Computed values

- NiScAlO₄ (No. 74): r2SCAN+U field gradient Vzz (Ni) 0.40 ×10²¹ V/m², field gradient's asymmetry (Ni) 0.53, quadrupole coupling size (Ni) 1.57 MHz, highest NQR line (Ni) 0.822 MHz, field gradient Vzz (Sc) 1.58 ×10²¹ V/m², field gradient's asymmetry (Sc) 0.80
- Rb₂Hg₂Bi (No. 71): r2SCAN+rVV10 mean interband ε2 from 800 to 2500 nm 3.4
- MgAl₁₁ (No. 191): DFT-r2SCAN (remark: metallic, and in good metals electrons carry most of the heat) bulk over shear modulus 3.02, longitudinal sound speed 6.58 km/s, transverse sound speed 3.15 km/s, mean sound speed 3.55 km/s, Debye temperature 412 K, minimum lattice thermal conductivity 1.1 W/(m K)
- La₂Ce₃YN₆ (No. 12): DFT-r2SCAN formation energy -1.67 eV per atom
- LaMgAu₂Ga (No. 119): DFT-r2SCAN permittivity at 633 nm (ε1) -7.3, permittivity at 633 nm (ε2) 13
- Na₂SrMnI₆ (No. 146): DFT-HSE06 calculated least direct gap 4.47 eV, calculated band gap with spin-orbit coupling 4.16 eV
- CaNpO4 (C2/m): r2SCAN shifted to the HSE06 gap refractive index at 589 nm (along b) 2.17, refractive index at 589 nm (perpendicular to the ab plane) 2.32, refractive index at 589 nm (along a) 2.76
- germanous oxide (GeO) (No. 31): r2SCAN+rVV10 mean Bader basin volume (Ge) 17.4 Å³, mean Bader basin volume (O) 13.2 Å³
- Sr₂GeTe₄ (No. 40): DFT-HSE06 calculated band gap 1.18 eV
- NaZnBe₂F₈ (No. 12): DFT-HSE06 calculated band gap 0.00 eV
- Ni₄BP (No. 123): DFT-r2SCAN quadrupole coupling size (B) 0.190 MHz, highest NQR line (B) 0.095 MHz, field gradient Vzz (P) -0.37 ×10²¹ V/m², field gradient's asymmetry (P) 0.00
- Mg₆Ag₅Ge (No. 10): DFT-r2SCAN states at the Fermi level per eV per atom of its element (Ag 4d) 0.028, states at the Fermi level per eV per atom of its element (Ge 4s) 0.054, states at the Fermi level per eV per atom of its element (Ge 4p) 0.48
- Sr₄PtAsO (No. 107): r2SCAN+rVV10 width of hyperbolic range 0.30 eV, mean interband ε2 from 800 to 2500 nm 4.0
- La₄Pt₂In₅ (No. 10): DFT-r2SCAN states at the Fermi level per eV per atom of its element (La 5d) 0.88, states at the Fermi level per eV per atom of its element (La 4f) 0.10, states at the Fermi level per eV per atom of its element (Pt 5d) 0.13, states at the Fermi level per eV per atom of its element (In 5s) 0.045, states at the Fermi level per eV per atom of its element (In 5p) 0.51
- Hf5NbRu4 (P4/mmm): DFT-r2SCAN permittivity at 633 nm (ε1) 2.4, permittivity at 633 nm (ε2) 25
- VAu₇ (No. 225): DFT-r2SCAN unscreened plasma energy of free electrons 4.82 eV, plasmonic quality −ε1/ε2 at 633 nm 1.5, sunlight absorbed by an opaque piece 29 %, daylight through a 10 nm film 34 %, mean interband ε2 from 800 to 2500 nm 54
- Ag₂Bi₂PdO₆ (No. 12): DFT-r2SCAN mean electron effective mass 0.75 electron masses
- ScTiB₄ (No. 71): DFT-r2SCAN colour CIELAB (L*) 75, colour CIELAB (a*) -3, colour CIELAB (b*) 1, colour CIELAB (C*) 3
- Y₂CoIrAl (No. 44): DFT-r2SCAN electrons per atom (filled shells, Al 3p) 2.4, band centre from the Fermi level (filled shells, Al 3p) -2.70 eV
- Zn₂GeSiP₄ (No. 82): DFT-r2SCAN elastic constant (C16) 0.6 GPa
- Ti₄Ga₂CN (No. 164): DFT-r2SCAN reflectance (450 nm) 47 %, reflectance (550 nm) 56 %, reflectance (633 nm) 52 %, reflectance (650 nm) 52 %
- SrY₅Ag₆ (No. 65): DFT-r2SCAN interband ε2 (0.5 eV) 69, interband ε2 (0.75 eV) 47, interband ε2 (1 eV) 21, interband ε2 (1.25 eV) 10, interband ε2 (1.5 eV) 6.1, interband ε2 (2 eV) 4.8
- LiTi₂O₄ (No. 12): r2SCAN+U log moment slope with log volume 1.72, hydrostatic bulk modulus 151 GPa
- Ba₃AuGa (No. 69): DFT-r2SCAN electrons per atom (filled shells, Ga 4p) 3.1, band centre from the Fermi level (filled shells, Ga 4p) -1.10 eV